Calculated properties

Within LAK on r²SCAN geometries, an O atom (neighbours Ga at 1.83 Å (which has 3 O), Zn at 1.94 Å (4 O), Zn at 1.99 Å (4 O), In at 2.53 Å (5 O); 2.96 Å from the defect) at an O vacancy (charge +1; the missing O was bonded to 1 Ga and 2 Zn; nearest metals Ga at 1.7 Å, Zn at 1.9 Å, Zn at 2.8 Å, Ga at 3.3 Å and Zn at 3.4 Å) in amorphous indium gallium zinc oxide with an atomic ratio of In:Ga:Zn = 1:1:4 (remark: not checked against measurements; a learned potential made the glass; this form is never the stable one in HSE06) is found to have a contact hyperfine parameter for O-17 of -29.5 MHz, a smallest-magnitude principal value of the ¹⁷O hyperfine tensor of -18.0 MHz, a principal ¹⁷O hyperfine coupling constant of intermediate magnitude of -18.0 MHz and a ¹⁷O hyperfine tensor eigenvalue of greatest magnitude of -52.6 MHz.
Within transition-state theory on r²SCAN+rVV10, the reaction Si-O + HF → Si-F + H-O of one molecule with one Si-O bond in Al2SiO5 in non-crystalline form (one site chosen for a low-lying TS, bond length 1.58 Å, attacked Si neighbors: 4 O, leaving O neighbors: 1 Si + 1 Al, Si–O–Al angle: 142°) (remark: not checked against measurements; a learned potential made the glass; other bonds change too; the highest of 4 saddles; the H passes by way of another atom; the attacked bond doesn't fully break; no tunnelling or back reaction) is found to have a decadic logarithm of the kinetic prefactor in s⁻¹ with the zero-point vibrational term at 25 °C of 11.9, a decadic logarithm of the kinetic prefactor in s⁻¹ with the zero-point vibrational term at 400 °C of 12.2 and a decadic logarithm of the kinetic prefactor in s⁻¹ with the zero-point vibrational term at 900 °C of 12.3.
Within DD-PBE0, interstitial F in amorphous InGaZnO4 (at a site where it rests at charge -1 as a fluoride ion, with F bonded to Ga at 1.88 Å, In at 2.49 Å, In at 2.56 Å, Fermi level at the conduction band minimum, against ½F2) (remark: a learned potential made the glass; not checked against measurements; one site in one model) is found to have a defect formation energy, q = -1 of -3.28 eV.
Within ωB97M-V//r²SCAN+rVV10, SiH3(NEt2) adsorbed on fluorinated α-Al2O3(0001), with 15.3 bridging F per nm² (adsorbed without dissociation, 0.73/nm²) (remark: not checked against measurements) is found to have an adsorption energy, negative when adsorption is favourable of -0.49 eV.
Within PBEsol ΔSCF on r²SCAN+rVV10 geometries, an Al atom (bonded to 3 C, and to 2 Ru and Al of the surface) of intact adsorbed AlMe3 on clean (110) surface of RuAl (coverage = 1.00/nm2) (remark: not checked against measurements) is found to have a core-level Al 2p3/2 binding-energy shift (relative to Al bonded to 3 C in gaseous AlMe3, after adding the adsorbate-free surface's work function) of -1.80 eV.
Within rev-vdW-DF2, the surface reaction Al(CH3)2* + TiF4* → Al(CH3)2F* + TiF3* on the Al-terminated γ-TiAl(110) surface (remark: this method missed its lab check) is found to have an activation energy Ea (reference: reactants adsorbed separately) of 0.46 eV.
Within optB88-vdW//rev-vdW-DF2, the (011) surface of Rh2Si [Pnma] (outer planes as cut: Rh2/Si2/Si2/Rh2 at depths of 0.0/0.1/1.1/1.3 Å, axes: 5.5 × 3.9 × 7.4 Å) (remark: not checked against measurements) is found to have a surface formation energy (at mid-range chemical potentials) of 2.07 J/m².
oxygen vacancy near the a-HfO2/a-InGaZnO4 interface (2.6 Å into the amorphous InGaZnO4 from interface 2, total charge +1, reaction: H in the O vacancy → the vacancy + H on a nearby anion) was studied in r²SCAN + transition-state theory with a kT/h prefactor (remark: one path at one site in one model; not checked against measurements), where its log10 kf (kf in s⁻¹, ZPE-corrected) at 125 °C equals -6.8, its log10 kf (kf in s⁻¹, ZPE-corrected) at 400 °C equals 1.5, its common logarithm of the zero-point-corrected back-reaction rate in s⁻¹ at 125 °C equals -2.5 and its common logarithm of the zero-point-corrected back-reaction rate in s⁻¹ at 400 °C equals 4.0.